ωB97X-V gives the WF6 + HCOOH → W(HCOO)F5 + HF TS (protolysis, gas phase) (singlet-state reaction) a magnitude of the imaginary frequency of 102 cm-1 and a total Hirshfeld charge on the first reactant's atoms of -0.08 e. ωB97X-D3(BJ) gives the transition state of the gas-phase protolysis WOCl4 + (CH3)3CNH2 → WO((CH3)3CNH)Cl3 + HCl (singlet path) a magnitude of the imaginary frequency of 440 cm-1 and a total Hirshfeld charge on the first reactant's atoms of -0.09 e. ωB97X-D3(BJ) gives the transition state of the gas-phase reaction Ru(C2H5)Cp(CO) + SiF(OH)(OSiH3)2 → RuH(OSiF(OSiH3)2)(C2H5)Cp(CO) (singlet path; second reactant: a molecular model of a silanol beside a fluoride; surface modeled: silica) a magnitude of the imaginary frequency of 1137 cm-1 and a total Hirshfeld charge on the first reactant's atoms of 0.27 e. ωB97X-D3(BJ) predicts that the transition state of the gas-phase abstraction Ru(C6H6)(chd) + Cl → Ru(cyclo[CH2CHCHCHCHCH])(C6H6) + HCl (doublet path; chd: 1,3-cyclohexadiene) has a magnitude of the imaginary frequency of 846 cm-1, a total Hirshfeld charge on the first reactant's atoms of 0.38 e and a net spin population on the first reactant's atoms of 0.83. ωB97X-D3(BJ) predicts that the transition state of the gas-phase oxidative addition MoCp2 + CH4 → MoH(CH3)Cp2 (triplet path) has a magnitude of the imaginary frequency of 887 cm-1, a total Hirshfeld charge on the first reactant's atoms of 0.08 e and a net spin population on the first reactant's atoms of 1.90. ωB97X-D3(BJ) predicts that the transition state of the gas-phase reaction Hf(CH3O)3Cp + Si(NH2)4 → Hf(CH3O)2(NH2)Cp + Si(NH2)3(OCH3) (singlet path, step 2 of 2; second reactant: a molecular model of an amino group; surface modeled: silicon nitride) (remark: another of the model's groups binds in the highest saddle, which may lie too low) has a magnitude of the imaginary frequency of 119 cm-1, a Hf-N distance (additional bond between the two reactants) of 2.41 Å, a Hf-N Mayer bond order (additional bond between the two reactants) of 0.35 and a total Hirshfeld charge on the first reactant's atoms of -0.07 e. ωB97X-D3(BJ) predicts that the transition state (Al(CH3)3 + SiH3NHSiH3 → Al(N(SiH3)2)(CH3)2 + CH4, gas phase) (singlet path; second reactant: a molecular model of an imide bridge; surface modeled: silicon nitride) has a magnitude of the imaginary frequency of 1452 cm-1, a Al-H distance (additional bond between the two reactants) of 1.78 Å, a Al-H Mayer bond order (additional bond between the two reactants) of 0.18 and a total Hirshfeld charge on the first reactant's atoms of 0.02 e. ωB97X-D3(BJ) predicts that the transition state of the gas-phase ligand exchange MoBr4 + Si2H6 → MoHBr3 + SiH3SiH2Br (triplet path) has a magnitude of the imaginary frequency of 186 cm-1, a Mo-Si distance (additional bond between the two reactants) of 2.82 Å, a Mo-Si Mayer bond order (additional bond between the two reactants) of 0.38, a total Hirshfeld charge on the first reactant's atoms of 0.02 e and a net spin population on the first reactant's atoms of 1.95. ωB97X-D3(BJ) gives the saddle point of the gas-phase SiCl3(CH2CH2CH3) + HOSiH2OSiH2OH → SiCl2(CH2CH2CH3)(OSiH2OSiH2OH) + HCl reaction (singlet path; second reactant: a molecular model of a pair of neighbouring silanols; surface modeled: silica) a magnitude of the imaginary frequency of 159 cm-1 and a total Hirshfeld charge on the first reactant's atoms of -0.17 e. ωB97X-D3(BJ) predicts that the transition structure for formation of WCl5I and AlClI2 via gas-phase ligand exchange of WCl6 with AlI3 (singlet-state reaction) has a magnitude of the imaginary frequency of 57 cm-1 and a total Hirshfeld charge on the first reactant's atoms of 0.29 e. ωB97X-D3(BJ) gives the gas-phase insertion transition state [Ta(CH3)3Cl2···SiH2]‡ leading to Ta(SiH2CH3)(CH3)2Cl2 (singlet-state reaction) a magnitude of the imaginary frequency of 81 cm-1 and a total Hirshfeld charge on the first reactant's atoms of 0.09 e. ωB97X-D3(BJ) gives the transition structure for formation of GaH(CH3)2 and Si(CH3)4 via gas-phase ligand exchange of Ga(CH3)3 with SiH(CH3)3 (singlet-state reaction) a magnitude of the imaginary frequency of 257 cm-1, a Ga-Si distance (additional bond between the two reactants) of 2.68 Å, a Ga-Si Mayer bond order (additional bond between the two reactants) of 0.27 and a total Hirshfeld charge on the first reactant's atoms of -0.06 e.